Simulation summary

When BeCdZnSe3 (space group Imm2) (-2.4% uniaxial strain along [010]) is calculated with r²SCAN, the strain energy Es is 3.446 meV per atom and the uniaxial normal stress (compression negative) is -1.977 GPa.
When MgHfTiO5 (space group Cmc2_1) (+0.8% biaxial strain in the (001) plane) is calculated with r²SCAN, the longest Hf bond length in the first coordination shell is 2.217 Å and the strain component in the direction normal to (001) is -0.540 %.
When Ba4Mg4AlGa3 (space group I4mm) (+1.5% uniaxial strain along [110]) is calculated with r²SCAN, the lattice parameter a is 6.907 Å, the lattice constant c is 15.66 Å, the ρ_calc is 3.924 g/cm^3, the average distance from each atom to its closest neighbor is 3.106 Å, the d_min(Mg–first shell) is 2.848 Å and the longest Mg bond length in the first coordination shell is 2.926 Å.
When In7Pb5 (space group Pmm2) is calculated with HISS, the density of electronic states g(E) within roughly 0.4 eV on either side of the Fermi level is 0.397 states/eV per atom.
When Al2Hf2O7 (space group C2/m) is calculated with r2SCAN+rVV10, the calculated minimum direct energy gap is 4.072 eV.
When Sn2ZrS4Te2 (space group P-3m1) (at 6 GPa) is calculated with HSEsol, the density of electronic states g(E) within roughly 0.2 eV on either side of the Fermi level is 0.201 states/eV per atom.
We ran PBEsol+SOC on Pd7Au2 (space group P-31m) and found that its calculated band gap Eg is 0.00 eV.
When C8H18N2Te4 (space group C2/m) (at 1 GPa) is calculated with r2SCAN+D3(BJ), the cell volume per atom is 11.8 Å³ per atom.